BCCo (space group P-6m2) was studied in SCAN, where its density of states within about 0.2 eV of the Fermi level equals 0.325 states/eV per atom, its mean Fermi velocity equals 3.442 10⁵ m/s, its spin polarisation near the Fermi level equals -74.60 % and its largest spin moment on one atom equals 1.768 μB.
NbO5W (space group Amm2) was studied in DFT-r2SCAN, where its density of states within about 0.2 eV of the Fermi level equals 0.406 states/eV per atom.
WCrO6 (space group P4/mmm) (at 6 GPa) was studied in DFT-PBEsol, where its density of states within about 0.2 eV of the Fermi level equals 0.412 states/eV per atom.
Al2CoTi (space group Fm-3m) (at a pressure of 4.5 GPa) was studied in DFT-PBE, where its density of states within about 0.2 eV of the Fermi level equals 1.945 states/eV per atom, its mean Fermi velocity equals 1.104 10⁵ m/s and its spin polarisation near the Fermi level equals 78.20 %.
TaNbN (space group P3m1) (+1% uniaxial strain along [0001]) was studied in PW91, where its density of states within about 0.2 eV of the Fermi level equals 0.391 states/eV per atom and its mean Fermi velocity equals 6.296 10⁵ m/s.
Within LAK, PPb2S6Sc (space group Fm-3m) (at a pressure of 8 GPa) is found to have a density of states within about 0.2 eV of the Fermi level of 0.277 states/eV per atom.
Within DFT (LDA), AlLa2MnO6 (space group C2/m) is found to have a density of states within about 0.2 eV of the Fermi level of 0.171 states/eV per atom, a spin polarisation near the Fermi level of 100 % and a largest spin moment on one atom of 3.721 μB.
CCo2FeSn (space group P4/mmm) (+1.5% biaxial strain parallel to (001)) was studied in WC, where its density of states within about 0.2 eV of the Fermi level equals 0.897 states/eV per atom, its spin polarisation near the Fermi level equals 1.41 % and its largest spin moment on one atom equals 0.849 μB.
Within AM05, Co3Cu2 (space group C2/m) is found to have a density of states within about 0.2 eV of the Fermi level of 1.087 states/eV per atom, a spin polarisation near the Fermi level of -68.41 % and a largest spin moment on one atom of 1.542 μB.
Within DFT-PBE, NiSi4Ti2Zr (space group Pm) (shear strain of +4.5% between the [100] and [010] directions) is found to have a density of states within about 0.2 eV of the Fermi level of 0.581 states/eV per atom, an energy relative to the unstrained cell of 6.479 meV/atom and a shear stress of 3.057 GPa.
Pd5IrGeSi2 (space group Amm2) (+3% biaxial strain in the (010) plane) was studied in DFT-PBE, where its density of states within about 0.2 eV of the Fermi level equals 0.367 states/eV per atom, its energy relative to the unstrained cell equals 8.367 meV/atom and its mean in-plane stress, positive in tension equals 3.492 GPa.
Ge2IrNi3Si2 (space group Pm) (at a pressure of 3 GPa) was studied in DFT (LDA), where its density of states within about 0.2 eV of the Fermi level equals 0.273 states/eV per atom.
CoNiSi6Ti (space group P3m1) (shear strain of +3% between the [0001] and [11-20] directions) was studied in DFT-PBE, where its density of states within about 0.2 eV of the Fermi level equals 0.261 states/eV per atom, its energy relative to the unstrained cell equals 3.884 meV/atom and its shear stress equals 2.920 GPa.
ordered Nb0.25Ta0.75Si (space group Pmmm) (at a pressure of 10 GPa) was studied in DFT-r2SCAN, where its density of states within about 0.2 eV of the Fermi level equals 0.364 states/eV per atom.
MoNi2Pt2Si4 (space group P3m1) (with the lattice vectors of CoPt2Ni2Si4) was studied in DFT-PBE, where its density of states within about 0.2 eV of the Fermi level equals 0.625 states/eV per atom.
NiSi4Ti3 (space group Pm) was studied in DFT-r2SCAN, where its density of states within about 0.2 eV of the Fermi level equals 0.439 states/eV per atom.
S (space group C2/m) was studied in SCAN, where its density of states within about 0.2 eV of the Fermi level equals 0.349 states/eV per atom and its mean Fermi velocity equals 4.863 10⁵ m/s.
Within WC, Nb2CN (space group R-3m) is found to have a density of states within about 0.2 eV of the Fermi level of 0.317 states/eV per atom and a mean Fermi velocity of 7.362 10⁵ m/s.
BaCsSb4 (space group Pm) was studied in revPBE+D3(BJ), where its density of states within about 0.2 eV of the Fermi level equals 0.285 states/eV per atom.
Within DFT-r2SCAN, MnTe (space group P63/mmc) (-1% biaxial strain parallel to (0001)) (remark: doubtful) is found to have a density of states within about 0.2 eV of the Fermi level of 0.038 states/eV per atom.
Ir2NiPd3Si3 (space group Pm) was studied in vdW-DF-C09, where its density of states within about 0.2 eV of the Fermi level equals 0.506 states/eV per atom.
Within BLYP, La2PtZn (space group P4/mmm) is found to have a density of states within about 0.2 eV of the Fermi level of 0.949 states/eV per atom and a mean Fermi velocity of 3.770 10⁵ m/s.
GeSiCSn (space group Pmm2) was studied in DFT (LDA), where its density of states within about 0.2 eV of the Fermi level equals 0.270 states/eV per atom and its mean Fermi velocity equals 8.236 10⁵ m/s.
Within optB88-vdW, ordered Zr0.25Ti0.75Si (space group Pm) (shear strain of +1.8% between the [100] and [010] directions) is found to have a density of states within about 0.2 eV of the Fermi level of 0.320 states/eV per atom.
Within DFT-PBEsol, FeMnNi5Pt (space group Pmmm) is found to have a density of states within about 0.2 eV of the Fermi level of 0.740 states/eV per atom, a spin polarisation near the Fermi level of -34.39 % and a largest spin moment on one atom of 3.299 μB.
Within rSCAN, HgY (space group Pm-3m) is found to have a density of states within about 0.2 eV of the Fermi level of 0.840 states/eV per atom and a mean Fermi velocity of 4.379 10⁵ m/s.
S3SeTaW (space group P3m1) (+2% biaxial strain parallel to (0001)) was studied in LDA+SOC, where its density of states within about 0.2 eV of the Fermi level equals 0.398 states/eV per atom.
Within DFT-PBEsol, CdO2Sn (space group P4/nmm) (at a pressure of 1.5 GPa) is found to have a density of states within about 0.2 eV of the Fermi level of 0.191 states/eV per atom.
Within DFT-PBEsol, Al (space group Fm-3m) is found to have a density of states within about 0.2 eV of the Fermi level of 0.412 states/eV per atom.
Within optB88-vdW, Te2Zr (space group P-3m1) (+2% biaxial strain parallel to (0001)) is found to have a density of states within about 0.2 eV of the Fermi level of 0.266 states/eV per atom, a mean Fermi velocity of 3.766 10⁵ m/s, an energy relative to the unstrained cell of 6.161 meV/atom and a mean in-plane stress, positive in tension of 1.580 GPa.
AuH4Sc (space group Cmmm) (with the lattice vectors of AuGaH4) was studied in MS2, where its density of states within about 0.2 eV of the Fermi level equals 0.137 states/eV per atom.
Within DFT-PBE, ReS4Ti (space group P-6m2) (with the lattice vectors of TiReSe4) is found to have a density of states within about 0.2 eV of the Fermi level of 0.567 states/eV per atom and a largest spin moment on one atom of 0.068 μB.